DFT results

| Compound | Case | Functional | Remark | A_iso(²⁹Si) [MHz] | Axial component b of the ²⁹Si hyperfine tensor (A∥ = a + 2b) [MHz] |
|---|---|---|---|---|---|
| silicon-I | Au–H defect pair (Au_Si–H_i), charge 0, spin 1, about Cs symmetry, nucleus: Si with 3 Si at 2.33 to 2.35 Å and 1 Au at 2.48 Å, 2.48 Å from the atom with the most spin, mean of 2 alike | DD-PBE0 on HSE06 geometries | the ground state is unsure; the isotropic part lacks core polarization | -52.2 | -15.3 |